{"formula": "Y₃ReB₇", "sg": "Cmcm", "case": "r²SCAN geometry, a < c < b setting", "xc": "r2SCAN", "ballistic conductance per unit area across the (111) plane [×10¹⁵ S/m²]": 0.243}